DFT results

Calculations on alpha-B [R-3m] (-1.5% uniaxial strain along [1-100]) with PET-MAD-S 1.6 (machine-learned potential) yield an energy relative to the unstrained cell of 2.129 meV/atom and a uniaxial stress, positive in tension of -6.449 GPa.
Calculations on GeMnTe₄Tl₂ [I4̄2m, No. 121] ((001) biaxial strain, ε∥ = +2.4%, ε⊥ = 0) with SevenNet-0 (machine-learned potential) yield an energy relative to the unstrained cell of 4.874 meV/atom and a mean in-plane stress, positive in tension of 0.932 GPa.